Computed values

## vacancy-ordered double perovskite Rb2SnBr6 in Fm-3m
r2SCAN0 results
calculated direct gap Eg^dir: 3.44 eV

## rhombohedral rubidium chlorate in R3m, no. 160
vdW-DF2 results
calculated direct gap Eg^dir: 4.91 eV

## apatite pentacalcium fluoride triphosphate
HSEsol results
calculated direct gap Eg^dir: 7.54 eV

## tetragonal manganese germanium diarsenide in I-42d, no. 122, r2SCAN-optimized structure
r2SCANh results
calculated direct gap Eg^dir: 1.98 eV